DFT results

Q: What does RPBE on rescaled rev-vdW-DF2 geometries give for a substitutional Ni impurity at a lattice site 2.2 Å beneath the (111) surface of Rh (remark: the same calculation in rev-vdW-DF2 missed its lab check on pure metals)?
A: The substitution energy E$_{sub}$ (Ni from FM bulk Ni, Rh to bulk Rh) is 0.13 eV and the energy change on moving the impurity to this site from an equivalent site 4.3 Å below the surface is -0.12 eV.

Task: estimate the r²SCAN result for an In atom (bonded to 6 O; 2.85 Å from the defect) at interstitial H (charge +1; as a hydroxyl; nearest metals In at 2.6 Å, In at 2.6 Å, In at 2.8 Å, Ga at 3.3 Å and In at 3.3 Å) in amorphous InGaZnO4 (remark: not checked against measurements; a learned potential made the glass; without the cell's charged background, about 0.2 eV higher per unit of positive charge; with the core hole its sign may differ).
Answer: In 1s binding energy shift in the initial-state approximation, relative to the In mean in the pristine film -0.01 eV and In 1s binding energy shift in the initial-state approximation, relative to the same atom without the defect 0.35 eV

Q: What does r2SCAN on r2SCAN+rVV10 geometries give for a Cl atom (bonded to 3 Mo of the surface; one of 2 alike) of the adsorbed product of the step WCl4* → WCl3* + Cl* (earlier: WCl5 dissociates at its bond to Cl) on Mo(110) (clean surface) (surface coverage 0.89 nm⁻²) (remark: the product may have lower forms)?
A: The Bader effective charge of chlorine in the ground state is -0.65 e, the Bader charge of Cl with the core hole (hole charge included) is -0.11 e, the increase in the adsorbate's Bader electron population with the core hole (an overestimate of the charge transfer) is 0.54 and the difference between the highest and lowest initial-state Cl 2p3/2 shifts of like atoms is 0.13 eV.

Task: estimate the B2GP-PLYP-D3(BJ)//ωB97X-D3(BJ) result for gaseous NI2 (name: nitrogen diiodide) (remark: not checked against measurements; a ground state's spin is unsure).
Answer: ionization energy (adiabatic) 8.87 eV

Q: What does r²SCAN give for an O atom (bonded to 1 Ga and 3 Zn at 1.88 to 2.06 Å) in non-crystalline Ga-Zn oxide of metal composition Ga:Zn = 1:2 (melt-quench model no. 2, without defects) (remark: such values missed their lab check; a learned potential made the glass; the sign means little, as η is near 1)?
A: The ¹⁷O C_Q is -2.43 MHz and the η (EFG) is 0.96.

Q: What does r2SCAN+rVV10//rev-vdW-DF2 give for the decomposition of chemisorbed or physisorbed SiHCl$_3$ to surface-bound SiHCl$_2$ and Cl on Ni/Si-terminated NiSi(111) (remark: not checked against measurements)?
A: The reaction energy with each species adsorbed separately is -1.56 eV.

Task: estimate the HISS + one-dimensional multiphonon theory with HSE06 coupling result for the H$_{\mathrm{i}}$–C$_{\mathrm{Ge}}$ complex in Ge (spin-polarized, total moment 1 μB at charge state 0 and 0 μB at charge state -1, not the lowest-energy structure but a metastable one at charge state -1) (remark: from an extrapolated curve; other routes probably dominate; such values missed their lab check badly, and real capture can be far faster).
Answer: direct non-radiative multiphonon capture cross-section for holes at 300 K, defect initially in charge state -1 1.6e-17 cm²

Task: estimate the optB88-vdW//r2SCAN+rVV10 result for the reaction C-H* + RuO4 → C-(RuO4·H)* at a full inhibitor layer of HCOOH (bound by HCOOH + OH* → CHO2* + H2O; 1.4 per nm²) on methylated amorphous SiO$_2$ with 2.8 Si-CH$_3$/nm² and 1.4 OH/nm² (model of SiOCH) (1.45 nm² of surface per supercell) (remark: not checked against measurements; one patch of a glass that a learned potential made; the slab may have a lower form).
Answer: E$_{TS}$ − E(separated reactants) 0.71 eV, activation barrier from the adsorbed state 1.34 eV, E$_{TS}$(inhibited) − E$_{TS}$(uninhibited), each at its best site 0.03 eV and reaction energy to the adsorbed products, relative to the separated reactants -1.10 eV

Q: What does r2SCAN+rVV10//rev-vdW-DF2 give for OH adlayer on the Ir(211) surface (slab area 1.09 × 10⁻¹⁴ cm² per cell)?
A: The average formation energy per adsorbate at a coverage of 0.9 nm⁻², relative to gas-phase H$_2$O and H$_2$ is -0.83 eV, the average formation energy per adsorbate at a coverage of 3.7 nm⁻², relative to gas-phase H$_2$O and H$_2$ is -0.67 eV, the average formation energy per adsorbate at a coverage of 5.5 nm⁻², relative to gas-phase H$_2$O and H$_2$ is -0.51 eV, the average formation energy per adsorbate at a coverage of 12.8 nm⁻², relative to gas-phase H$_2$O and H$_2$ is -0.34 eV, the average formation energy per adsorbate at a coverage of 14.6 nm⁻², relative to gas-phase H$_2$O and H$_2$ is -0.26 eV and the average formation energy per adsorbate at a coverage of 16.4 nm⁻², relative to gas-phase H$_2$O and H$_2$ is -0.19 eV.

Task: estimate the r²SCAN result for the N$_{\mathrm{O}}$–C$_{\mathrm{O}}$ complex in corundum (Al$_2$O$_3$) (charge +3, C1 symmetry, local vibrational mode: the highest of 2, shared by the defect's C and N).
Answer: fractional contribution of the defect's carbon atom to the kinetic energy of the mode 0.54, fractional contribution of the defect's nitrogen atom to the kinetic energy of the mode 0.45 and tilt of the defect C atom's oscillation direction away from the c-axis 52 deg

Q: What does transition-state theory on rev-vdW-DF2//r2SCAN+rVV10 give for the reaction MoCl5 → MoCl4* + Cl* on TiC(100) (clean surface) (lateral cell area 1.21 nm², under 10 Pa of gas) (remark: this method missed its lab check on sticking probabilities)?
A: The Arrhenius activation energy for reaction from the adsorbed state (250 °C) is 1.00 eV, the base-10 logarithm of the unimolecular rate constant from the adsorbed state in s⁻¹ at 250 °C is 3.3, the log10 of the back-reaction rate constant in s⁻¹ at 250 °C is 0.7 and the log10 of the forward rate per site in s⁻¹ at 250 °C, ignoring the reverse reaction is 3.3.

Q: What does ωB97M-V//ωB97X-D3(BJ) give for gaseous MoBr(CO)2⁻ (anion of: bromodicarbonylmolybdenum)?
A: The ground-state 2S + 1 value is 3.

Q: What does r2SCAN+rVV10 give for a slab model of the monoclinic ZrO$_2$ ($\bar{1}$11) surface (P21/c, free-standing, 5 cation layers) (with 3 adsorbed HCl per face in a 44 Å² surface unit cell) (remark: not checked against measurements; sensitive to the arrangement of H)?
A: The absolute vacuum-level difference between the two surfaces is 0.00 eV and the change in ionization potential relative to the bare film (from the bulk VBM, averaged over both surfaces) is 1.61 eV.

Q: What does RPBE//r2SCAN+rVV10 give for the reaction Ge2H6(g) + H* → GeH3* + GeH4(g) (exchange with a surface group; the molecule's Ge atom gives one of its own H atoms to the leaving group, and takes the surface's) at a surface Si atom that is rebonded to a step on stepped Si(001)-2x1:H surface, SB steps, rebonded edge structure (slab model with a 4.73 nm² lateral cell) (remark: not checked against measurements)?
A: The adsorption energy prior to reaction, negative for binding is 0.26 eV, the energy change on going from the separated reactants to the separated products is 0.02 eV, the reaction energy to the adsorbed product state, referenced to the separated reactants, before desorption is 0.16 eV and the energy cost of desorbing the gaseous product from the surface is -0.14 eV.

Q: What does r2SCAN+rVV10 give for a C atom (bonded to 3 F and C) of intact adsorbed CF3COOH on pristine TiN (100) facet (surface coverage 0.86 nm⁻²) (remark: at best metastable, as a reacted form is lower)?
A: The minimum bond distance r$_{min}$(C–F) is 1.32 Å, the d$_{max}$(C–F) is 1.37 Å, the internuclear distance of the carbon-carbon bond is 1.54 Å and the height along the surface normal, measured from the adsorbate-free slab's topmost heavy atom is 2.6 Å.

Q: What does r2SCAN + a Boltzmann size-effect model give for CrB-type YSi (Cmcm) (J ⟂ [001] within the (010) surface plane, single crystal, Fuchs-Sondheimer-type diffuse surfaces with p = 0) (remark: not checked against measurements; its bulk resistivity comes from a calculation that missed its lab check)?
A: The film resistivity ρ at t = 5 nm, T = 295 K is 123 μΩ cm, the film resistivity ρ at t = 10 nm, T = 295 K is 100 μΩ cm and the film resistivity ρ at t = 20 nm, T = 295 K is 87.5 μΩ cm.

Task: estimate the r²SCAN result for the 12 Zn atoms in amorphous indium gallium zinc oxide with an atomic ratio of In:Ga:Zn = 3:2:1 (melt-quench model no. 1, without defects) (remark: not checked against measurements; a learned potential made the glass).
Answer: rms deviation of per-atom initial-state Zn 1s shifts from their mean 0.34 eV, most negative Zn 1s core-level binding-energy shift from the average (initial-state approximation) -0.61 eV and largest upward shift of the Zn 1s core-level binding energy from its site-averaged value (initial-state model) 0.40 eV

Task: estimate the LC-ωPBE-D3(BJ)/SMD//B3LYP-D4 result for the reaction of water with Ge(OH)$_3$-OSiH$_3$ (SiGe oxide cluster model) that breaks the Ge–O bond in aqueous solution (+3 explicit H2O, pure H2O, associative) (remark: this method missed its lab check; in ωB97M-V/SMD it lies below a neighboring minimum, so is no barrier from that side).
Answer: G$_{rel}$ of the 2nd TS (2 H transfers, T = 25 °C, zero at isolated reactants) 49.1 kJ mol⁻¹, ΔG(TS3, H transfer) vs. separated reactants at 25 °C 48.7 kJ mol⁻¹ and fourth transition-state free energy with respect to infinitely separated reactants (germanium–oxygen bond cleavage, 25 °C) 47.6 kJ mol⁻¹

Task: estimate the rev-vdW-DF2 result for epsilon-TiH$_2$.
Answer: relative energy of a competing Fm$\bar{3}$m phase (this structure = 0) 0.002 eV atom⁻¹

Q: What does r2SCAN ΔSCF give for an O atom (neighbours Ga at 1.88 Å (which has 4 O), Zn at 1.98 Å (4 O), Zn at 2.12 Å (3 O), In at 2.29 Å (6 O); 2.55 Å from the defect) at an O vacancy holding two H (charge 0; as two H on metals; the missing O was bonded to 1 In, 1 Ga and 2 Zn; nearest metals Ga at 1.9 Å, Zn at 2.1 Å, Zn at 2.1 Å, In at 2.4 Å and Zn at 3.3 Å) in amorphous indium gallium zinc oxide with an atomic ratio of In:Ga:Zn = 2:1:3 (remark: not checked against measurements; a learned potential made the glass)?
A: The XPS chemical shift ΔE$_b$ of the O 1s level relative to its mean in the defect-free film is 0.36 eV.

Q: What does LAK on r2SCAN geometries give for an O atom (bonded to 2 In, 1 Ga and 1 Zn; to 1 In, 1 Ga and 1 Zn without the defect; 3.12 Å from the defect) at interstitial H (charge +1; as a hydroxyl; nearest metals Ga at 2.4 Å, Zn at 2.5 Å, In at 2.5 Å, Zn at 2.7 Å and In at 2.7 Å) in amorphous indium gallium zinc oxide with an atomic ratio of In:Ga:Zn = 4:2:3 (remark: such values missed their lab check; a learned potential made the glass)?
A: The ¹⁷O C_Q is 4.39 MHz.

Task: estimate the r2SCAN ΔSCF on r2SCAN+rVV10 geometries result for an N atom (bonded to 2 C and Ti, and to Ru of the surface; one of 2 alike) of intact adsorbed Ti(NMe2)4 on pristine RuAl (110) facet (surface coverage 1.00 nm⁻²) (remark: not checked against measurements).
Answer: N 1s core-electron binding energy shift (ΔCEBE) referenced to N attached to 2 C and one Ti in gaseous Ti(N(CH3)2)4 after addition of the work function of the surface without adsorbates 0.41 eV, initial-state part of the N 1s shift (relative to N bonded to 2 C and Ti in gaseous Ti(NMe2)4, after adding the adsorbate-free surface's work function) 2.53 eV and final-state (screening) part of the N 1s shift (relative to N bonded to 2 C and Ti in gaseous Ti(NMe2)4, after adding the adsorbate-free surface's work function) -2.12 eV

Task: estimate the PBEsol on r2SCAN+rVV10 geometries result for a t-HfO$_2$ (112) slab in vacuum (P42/nmc, 8 cation layers) (indexed in a 3.6 × 3.6 × 5.2 Å basis, double-sided HF adsorption, 3 per side per 36 Å² cell) (remark: not checked against measurements).
Answer: parent-crystal ΔE vs. bulk monoclinic (P21/c) 134.8 meV per cation

Task: estimate the r2SCAN + Boltzmann transport result for bare, step-free C2/m CuAl(100) surface with Cu as the terminating layer (cut with its top layer 0.14 Å above the next (Al) layer, primitive surface cell, cell with β = 125°) (remark: this method missed its lab check on pure metals).
Answer: non-specularity 1 − p of electron scattering (0 if specular) 0.257, (ρ$_{film}$ − ρ$_0$)·t/2 for a thick film with two identical surfaces, averaged over current directions 5.25 μΩ cm nm, thickness-normalised excess resistivity Δρ·d for one surface of a thick film, current in the [010] direction 3.61 μΩ cm nm, thickness-normalised excess resistivity Δρ·d for one surface of a thick film, current in the [001] direction 6.86 μΩ cm nm, 1 - p, unrelaxed (0 for a specular surface) 0.285 and dρ/d(1/t) per surface in the thick-film limit for specularity parameter p = 0 20.40 μΩ cm nm

Task: estimate the HSE06 ΔSCF on r2SCAN geometries result for the Vac$_{\mathrm{Se}}$–N$_{\mathrm{Se}}$ complex in 2H-WSe$_2$ (2H polytype, at the measured lattice, charge +1, atom: Se with 3 W at 2.50 to 2.55 Å, 3.2 Å from the defect) (remark: such values missed their lab check, which had only other elements).
Answer: ΔBE(Se 3d) vs. defect-free bulk 0.51 eV

Task: estimate the GGA-PBEsol result for the rutile phase of TiO$_2$ ((111) film strained 50% of the way to the lattice of SnO2, space group Cc, the ideal rutile cell's axes a ≤ b, single domain at 0 K and fixed strain) (remark: the same calculation in r2SCAN+rVV10 missed its lab check; the cell is polar, so this may be a frozen ferroelectric's response; undoped rutile TiO2 comes out much too soft).
Answer: effective out-of-plane k value over ±1 MV/cm 283, out-of-plane induced polarization at 1 MV/cm (stiffer sense) 21.53 μC cm⁻² and stored energy density at an out-of-plane field of 1 MV/cm in the stiffer direction 9.00 J/cm³

Task: estimate the CCSD(T)//ωB97X-D3(BJ) result for the gas-phase dissociative electron attachment e⁻ + Si2H3 → SiH2 + SiH⁻ (parent molecule: disilenyl radical) (remark: not checked against measurements).
Answer: 0 K thermochemical threshold energy 1.12 eV

Task: estimate the RPBE on r2SCAN+rVV10 geometries result for single Nb atom on freestanding 1H-WSe$_2$ monolayer with one Se vacancy in the top Se layer (remark: the same calculation in r2SCAN+rVV10 missed its lab check; the top is a crossing of two electronic states).
Answer: ΔE$_{TS}$ for atom permeation, referenced to the gas-phase atom -0.89 eV and energy relative to an adatom on the pristine sheet at the transition state for passing through 0.33 eV

Task: estimate the PBE0-D3(BJ)//ωB97X-D3(BJ) result for dissociative electron attachment to gas-phase GaH$_2$Br yielding GaHBr⁻ + H (remark: not checked against measurements).
Answer: 0 K thermochemical threshold energy 1.16 eV

Task: estimate the r²SCAN result for a Zn atom (bonded to 4 O; 3.80 Å from the defect) at interstitial H (charge +1; as a hydroxyl; nearest metals Zn at 2.5 Å, Zn at 2.5 Å, Zn at 2.6 Å, Zn at 2.6 Å and Zn at 2.6 Å) in non-crystalline In-Zn oxide of metal composition In:Zn = 1:3 (remark: not checked against measurements; a learned potential made the glass; includes a lasting rearrangement of the glass; without the cell's charged background, about 0.2 eV higher per unit of positive charge; with the core hole its sign may differ).
Answer: Zn 1s binding energy shift in the initial-state approximation, relative to the Zn mean in the pristine film 0.12 eV and Zn 1s binding energy shift in the initial-state approximation, relative to the same atom without the defect 0.33 eV

Task: estimate the r²SCAN result for the 12 O atoms (those within 4 Å of the defect) at interstitial H (charge -1; as H on metal; nearest metals Zn at 1.6 Å, Zn at 2.7 Å, Zn at 2.8 Å, Zn at 3.0 Å and Zn at 3.2 Å) in amorphous Ga-Zn oxide (Ga:Zn = 1:5) (remark: not checked against measurements; a learned potential made the glass; usually not the lowest form at this charge; includes a lasting rearrangement of the glass; without the cell's charged background, about 0.2 eV higher per unit of positive charge).
Answer: average initial-state O 1s BE shift vs. the same atoms in the defect-free cell -0.08 eV

Task: estimate the r2SCAN-D4//ωB97X-D3(BJ) result for the gas-phase dissociative ionization e⁻ + V(NMe2) → V⁺ + NMe2 + 2 e⁻ (remark: not checked against measurements).
Answer: 0 K thermochemical threshold energy 9.87 eV